Ag₄Cu (001) surface [C2/c], 9.2 Å film
functional: r²SCAN
work function Φ: 4.48 eV

ordered Sn₀.₃₇₅Ge₀.₆₂₅ [Pmm2], neutral Ge monovacancy (V_Ge) (site 3 of 3), 32-atom cell
functional: PBEsol
DOS near EF (about ±0.4 eV): 0.235 states/eV per atom

CsScS₂ (11-20) surface [P6₃/mmc], 7.7 Å film
functional: HSE06
electron affinity χ: 1.46 eV

BaSr₂AlO₄F [I4/mcm], Y substitutional on Sr (Y_Sr), 1 in 8
functional: MACE-MPA-0 (machine-learned potential)
ΔE_sub: -0.29 eV

Ga₂PBi (110) surface [I-42d], 6.2 Å film
functional: PET-MAD-S 1.6 (machine-learned potential)
surface formation energy: 0.55 J/m^2

Hf2TaMoGe2 [Pmc21]
functional: r²SCAN
atomic volume: 17.5 Å³ per atom

MgZn₃SSe₃ [Cm], neutral antisite Mg on the Zn sublattice (Mg_Zn) (site 1 of 3), 32-atom cell, from the pure elements
functional: WC
remark: doubtful: it includes the strain energy of another functional's geometry
formation enthalpy: -1.29 eV

Mg₃ZnGe₂O₈ [R-3m], Sb substitutional on Ge (Sb_Ge), 1 in 4
functional: WC
remark: doubtful
net magnetic moment of the simulation cell (spin only): 0.125 μB
max. atomic spin moment ms: 0.023 μB

CaMg₂Cu₄ [I4/mmm]
functional: TASK
DOS near EF (about ±0.4 eV): 0.336 states/eV per atom

Rb4K2Fe2O5 [Cm], Ni substituting for Fe (site 1 of 2), 1 in 4
functional: r²SCAN
net magnetic moment of the simulation cell (spin only): 2 μB
max. atomic spin moment ms: 3.249 μB

Al₂InAs₃ [Cmc2₁]
functional: HSE06
hole conductivity effective mass (directional harmonic mean): 0.259 m_0
G_VRH: 38.20 GPa
Hill Young's modulus EH: 96.89 GPa
mixing enthalpy with respect to P63mc InAs and P63mc AlAs: -0.160 meV atom⁻¹
VRH Poisson's ratio: 0.268
Vickers hardness (empirical model): 5.768 GPa

Y₄NbN₅ [I4]
functional: PBEsol
DOS near EF (about ±0.2 eV): 0.272 states/eV per atom

SbPbF₇ [P-1], In substitutional on Pb (In_Pb), 1 in 4
functional: LDA
theoretical width of the largest electronic gap close to EF: 2.457 eV
theoretical E_gap (HOMO-LUMO): 0.447 eV

Mg7In2 [P-31m]
functional: MACE-MPA-0 (machine-learned potential)
formation energy: -0.03 eV per atom

LaCu₅ [F-43m], neutral Cu monovacancy (V_Cu) (16-fold site), 24-atom cell, La-rich
functional: HSE06
remark: doubtful: it includes the strain energy of another functional's geometry
formation enthalpy: 0.82 eV

Ga4NPAs2 [I-42m], Ge substituting for Ga, 1 in 16
functional: PBEsol
remark: doubtful
ΔE_sub: 1.06 eV